DFT results

## Pd$_8$AuSn$_2$ (space group P$\bar{1}$), Ga on the Sn site (Ga$_{Sn}$), 1 in 6
r²SCAN results
substitutional energy: -0.18 eV

## La$_5$Ni$_5$Cu$_2$ (space group C2/m)
LDA results
density of states within about 0.4 eV of the Fermi energy: 0.702 states/eV per atom

## RhPtGe (space group F$\bar{4}$3m)
PBEsol results
elastic stiffness coefficient c$_{44}$: 52.87 GPa
ν (Hill average): 0.353
polycrystalline longitudinal elastic wave velocity v$_l$: 4.804 km/s
polycrystalline shear wave velocity: 2.290 km/s
Θ$_D$ (elastic): 306.4 K

## ordered SnS$_{1.5}$Se$_{0.5}$, two-dimensional crystal
PBEsol results
CBM depth below vacuum: 5.28 eV

## Cs$_2$NiCl$_5$ (space group I4mm), (100) surface plane, 14.4 Å film
PBEsol results
CBM depth below vacuum: 5.59 eV

## BaSrNiH4 (space group Cmcm)
PET-OMat-S (machine-learned potential) results
ΔE$_f$: -0.37 eV/atom

## MoCr4Pt (space group F-43m), W substituting for Cr, 1 in 16
HSE06 results
remark: doubtful: the cell isn't fully relaxed
density of states within about 0.4 eV of the Fermi energy: 0.658 states/eV per atom

## Y$_3$Co$_2$Sn$_3$ (space group C2/m), (010) surface plane, 4.3 Å film
HSE06 results
density of states within about 0.2 eV of the Fermi energy: 0.612 states/eV per atom